hexagonal InN (indium mononitride) [P63mc], substitutional As solute on the N site at the (0001) deformation fault (I2), charge state 0; r²SCAN; Bader charge on As at the site closest to the fault plane: -0.98 e; d_min(As–X) at the site nearest the fault plane, X = any neighboring atom: 2.492 Å; arsenic Bader net charge away from the fault (bulk-like site): -1.01 e; d_NN(As) far from the fault: 2.491 Å; defect relaxation volume away from the fault, in the bulk-like region: 18.9 Å3
CuAu-I ordered In0.5Ga0.5As [P-4m2], Va_{Ga}, (001) layers occupied alternately by In and Ga (in practice a mostly random solid solution), charge q = -3; r²SCAN; average net Bader charge of 4 arsenic atoms at a distance of 2.2 Å from the defect centre: -0.54 e; average net Bader charge of 4 indium atoms at a distance of 4.0 Å from the defect centre: 0.67 e; average net Bader charge of 4 indium atoms at a distance of 4.1 Å from the defect centre: 0.67 e; average net Bader charge of 4 gallium atoms at a distance of 4.1 Å from the defect centre: 0.63 e
zinc-blende GaAs [F-43m], vacancy of As next to a vacancy of Ga, charge 0; r²SCAN; average net Bader charge of 3 arsenic atoms at a distance of 2.8 Å from the defect centre: -0.52 e; average net Bader charge of 3 gallium atoms at a distance of 3.6 Å from the defect centre: 0.61 e; average net Bader charge of 6 gallium atoms at a distance of 4.1 Å from the defect centre: 0.64 e; average net Bader charge of 3 gallium atoms at a distance of 4.9 Å from the defect centre: 0.64 e; average net Bader charge of 2 arsenic atoms at a distance of 5.1 Å from the defect centre: -0.67 e
GaN (gallium mononitride), As_{N}-As_{N} associate, charge +2, atom: As with 4 Ga at 2.31 to 2.49 Å and 1 As at 2.55 Å, part of the defect; r²SCAN; QTAIM atomic charge of As in the ground state: -0.68 e
AlAs (aluminium arsenide), As_{Al}, charge 0, atom: As with 4 As at 2.59 to 2.61 Å, part of the defect; r²SCAN; QTAIM atomic charge of As in the ground state: 0.24 e; Δq_Bader(As) relative to the pristine bulk: 2.23 e
cubic Si (elemental silicon) [Fd-3m], cleavage along a (100) plane doped with As at Si sites, As coverage 1.69 atoms nm⁻² or 1 per 4 primitive 1×1 cells of the plane, no net cell charge, cut through a 1.36 Å interlayer gap, As embedded in the bulk before separation; r²SCAN; Bader charge on As: -1.08 e; d_min(As-Si): 2.426 Å; length increase ΔL perpendicular to the sheet: -0.01 Å
cubic InAs (indium monoarsenide) [F-43m], substitutional As on the In sublattice at an anti-phase boundary on (110), after shear displacement parallel to the boundary plane, starting from the ideal structure, defect charge q = 0; r²SCAN; Bader charge on As at the site closest to the fault plane: -0.02 e; d_min(As–X) at the site nearest the fault plane, X = any neighboring atom: 2.535 Å; arsenic Bader net charge away from the fault (bulk-like site): 0.26 e; d_NN(As) far from the fault: 2.619 Å; defect relaxation volume away from the fault, in the bulk-like region: 0.8 Å3